Computed values

PO₂ in Fdd2, #43
functional: HSE06
formation energy: -1.8 eV/atom

BaH(BH₄) in R3m, #160
functional: r2SCAN
formation energy: -0.5 eV/atom